Computed values

With DFT-HSE06, we obtain for InCrFCl2 (No. 123) a net moment of 0.80 μB/atom.

With DFT-PBEsol, we obtain for rock-salt niobium carbide (No. 225) a density of states within about 0.4 eV of the Fermi level of 0.360 states/eV per atom.